Computed values

formula, space group, system, method, calculated E_g [eV]
Co9NbHf2, "R-3m, no. 166", on the lattice of Hf2ZrCo9, r²SCAN, 0.00
ZrBa2O4, "I4/mmm, no. 139", on the lattice of Ba2AlO4, HSE, 4.72
ordered In0.5Al0.5Te, "Cm, no. 8", +3% uniaxial strain along [100], HSE, 1.01
Rb2Si2Se5, C2/c, -3.6% biaxial strain in the (001) plane, GW (G0W0@PBEsol), 3.77
Ir3Se2Te4, "C2/m, no. 12", +1.5% uniaxial strain along [100], GGA-PBEsol, 0.00
FeTi2ScO6, "R3, no. 146", -, WC, 0.00
In3AlMo2Sc, "Cmmm, no. 65", Cmmm order with 25% unlike pairs, HSE, 0.00
In7NAs3P3, "R3m, no. 160", -, r²SCAN, 0.00
CoRu5Nb2Ta2, "Cm, no. 8", Cm order with 60% unlike pairs, HSE, 0.00
ZnSnSe2, -, two-dimensional (2D) nanosheet, r²SCAN, 1.56
NaAu3ZrSe2S2, Cmm2, -, r²SCAN0+SOC, 1.68
HfZrTi2S4Se4, C2/m, -, rVV10, 0.00
LaY2O4, Cmcm, -1.5% biaxial strain in the (001) plane, GGA-PBEsol, 0.00
CdZnSr4Si4O2S12, "P-4, no. 81", +2% uniaxial strain along [100], RS-DDH, 4.96
HgCdSeTe, "Pmm2, no. 25", -, DFT-LDA, 0.00
Pb3HgSe2Te2, "Cmmm, no. 65", -, DFT-LDA, 0.00